Simulation summary

Calculations on the first transition state in the aqueous cleavage of the Si-Si bond of Si(OH)3-SiH2PH2 (a cluster model of phosphorus-doped silicon) by HF2⁻ (3 further explicit waters, etchant at 1 mol/L, associative path; at this point: Si-F forms and H transfer) with ωB97M-V/SMD//B3LYP-D4 yield a Si-Si Wiberg bond order (bond to the leaving group) of 0.88, an IAO charge on the central Si atom of 1.54 e, a partial charge on the leaving silicon from intrinsic atomic orbital analysis of 0.30 e and a Si-F WBO (bond being formed) of 0.18.

Calculations on the vapor-phase conversion of In(C<sub>2</sub>H<sub>5</sub>)F<sub>2</sub> and Zn(C<sub>2</sub>H<sub>5</sub>)<sub>2</sub> into In(C<sub>2</sub>H<sub>5</sub>)<sub>2</sub>F and Zn(C<sub>2</sub>H<sub>5</sub>)F by exchange of ligands with r2SCAN-D4//ωB97X-D3(BJ) (remark: not checked against measurements; the saddle lies below the separated products) yield an enthalpy of the singlet transition state relative to the separated reactants at 298 K of -59.0 kJ mol⁻¹.

With LAK on r2SCAN geometries, we obtain for a Zn atom (bonded to 4 O; 3.84 Å from the defect) at interstitial H (charge +1; as a hydroxyl; nearest metals In at 2.6 Å, In at 2.7 Å, In at 2.7 Å, In at 2.8 Å and In at 2.9 Å) in amorphous In-Zn oxide (In:Zn = 1:1) (remark: such values missed their lab check; a learned potential made the glass) an electric quadrupole interaction constant C_Q(⁶⁷Zn) of 10.1 MHz.

With DD-PBE0 on HSE06 geometries, we obtain for a pair made of a substitutional fluorine impurity at the oxygen site and a substitutional phosphorus impurity at the silicon site (F<sub>O</sub>–P<sub>Si</sub>) in HfSiO<sub>4</sub> (I4<sub>1</sub>/amd, No. 141) (charge +1, spin 1/2, about Cs symmetry, nucleus: Hf with 7 O at 2.09 to 2.26 Å and 1 F at 2.22 Å, 3.52 Å from the atom with the most spin) (remark: this charge is never the stable one) a Voronoi atomic spin population ρ of 0.011 electrons.

With r2SCAN+rVV10, we obtain for the band of the bend of CH bonded to two C and Ru (the 5th highest in wavenumber of 5 such; 3 modes per cell) at the reacting site after the step Ru(EtCp)2 → C14H17Ru* + H* (Ru(EtCp)2 dissociates at a C-H bond of an ethyl's CH3) on adsorbate-free Ir(111) (1.0 nm² per periodic cell) (remark: such values missed their lab check in r2SCAN+rVV10; the product may have lower forms) an ω<sub>harm</sub> (intensity-weighted mean) of 821 cm⁻¹.

With PBEsol ΔSCF on r2SCAN geometries, we obtain for a pair made of a substitutional arsenic impurity at the silicon site and a substitutional germanium impurity at the silicon site (As<sub>Si</sub>–Ge<sub>Si</sub>) in 4H-SiC (P6<sub>3</sub>mc, No. 186) (4H polytype, charge +1, on the Si site with 4 C at 1.88 to 1.89 Å and the Si site with 4 C at 1.89 to 1.90 Å, atom: C with 2 Si at 1.89 Å, 1 As at 1.91 Å and 1 Ge at 1.98 Å, 1.9 Å from the defect) (remark: such values missed their lab check) a C 1s core-level shift relative to the same site in the perfect crystal of 1.10 eV and a C 1s core-level binding energy shift relative to the average over C sites in the perfect crystal of 1.07 eV.

Calculations on an Al atom (bonded to 4 N at 1.85 to 2.13 Å; 2.0 Å from the defect's centre; 3.3 Å into the Al0.25Ga0.75N from the interface at the Ga face (0001) of GaN) at interstitial H (charge +1; 5.3 Å into the Al0.25Ga0.75N from the interface at the Ga face (0001) of GaN) in a stack of pseudomorphic Al<sub>0.25</sub>Ga<sub>0.75</sub>N layer on a GaN(0001) substrate with PBEsol ΔSCF on HSE06 geometries (remark: atoms' shifts narrowly missed their lab check; one small model of the interface; the alloy is an ordered stand-in; the frozen core made Al's shifts 12% off in test molecules) yield an Al 2p chemical shift relative to the same atom in the absence of the defect of 0.88 eV, an initial-state component of the Al 2p CLS vs. the same atom in the defect-free cell of 0.94 eV and a final-state (screening) contribution to the Al 2p binding energy shift relative to the same atom in the defect-free structure of -0.06 eV.

With LAK on r2SCAN geometries, we obtain for an O atom (bonded to 1 Ga and 3 Zn at 1.88 to 2.15 Å) in amorphous Ga-Zn oxide (Ga:Zn = 1:5) (defect-free, quenched sample 7) (remark: such values missed their lab check; a learned potential made the glass) a C_Q (e²qQ/h) of ¹⁷O of -1.87 MHz.

With optB88-vdW//rev-vdW-DF2, we obtain for the decomposition of SiH<sub>2</sub>Cl<sub>2</sub>* to SiH<sub>2</sub>Cl* + Cl* over silicon-terminated tetragonal WSi<sub>2</sub>(112) with preadsorbed oxygen (12.9 atoms/nm²) (slab cell with a surface area of 1.24 nm²) (remark: the same calculation in rev-vdW-DF2 missed its lab check on clean surfaces' barriers; the surface itself rearranges; the barrier may be too high, as the path starts above the reactants' lowest state; the layer rearranges into a higher form than its reference, and a lower one may exist; may include a further rebuilding of the surface) an energy barrier for the surface reaction from the adsorbed initial state of 2.71 eV and an activation barrier for the back reaction starting from separately adsorbed products of 3.13 eV.

With r2SCAN meta-GGA, we obtain for Mg segregant at the N-terminated Mo(110)/WC-type TaN(0001) coincidence interface (1.05 nm² of interface per solute atom, surface cell ratio 15:14, relative rotation 0.4°, residual TaN strain 1.4% / -0.7%) (remark: not checked against measurements; an idealized interface, with no sites tried inside the TaN; the fracture surfaces are metastable) a fracture-surface segregation energy of a solute from a substitutional site in bulk Mo to the TaN fracture surface, negative if bound of -3.24 eV.

Calculations on an I atom (bonded to Ti) of intact adsorbed TiI4 on bare Si(100) in the p(2×2) buckled-dimer reconstruction (coverage 0.85 × 10¹⁴ cm⁻²) with HSE06 ΔSCF on r2SCAN+rVV10 geometries (remark: its lab check passed, but had no case like this; at best metastable, as a reacted form is lower; a charge-transfer final state, so the main line may lie higher) yield an I 3d5/2 binding energy (referenced to the vacuum level of the adsorbate-free surface, calibrated to one measured line) of 624.17 eV.

With HSE06 on r2SCAN geometries, we obtain for a Zn atom (bonded to 4 O; 2.70 Å from the defect) at interstitial H (charge -1; as H on metal; nearest metals Ga at 1.6 Å, In at 2.3 Å, Zn at 2.7 Å, In at 2.8 Å and In at 3.3 Å) in amorphous In-Ga-Zn oxide (In:Ga:Zn = 3:2:1) (remark: such values missed their lab check; a learned potential made the glass; usually not the lowest form at this charge) an electric quadrupole interaction constant C_Q(⁶⁷Zn) of 26.3 MHz.